Computed values

Calculations on silicon substituted for carbon near the interface of SiO2 with the (11-20) face of 4H-SiC (interface 1, 2.0 Å deep in SiC (4H polytype), site with Si coordination number 4) with HSE06 (remark: one site in one model; includes a wider rearrangement of the stack; this method missed its lab check) yield a U_eff = E(q+1) + E(q−1) − 2E(q) at q = +1 of 0.00 eV, a U_eff = E(q+1) + E(q−1) − 2E(q) at q = 0 of 2.52 eV and a U_eff = E(q+1) + E(q−1) − 2E(q) at q = -1 of 0.20 eV.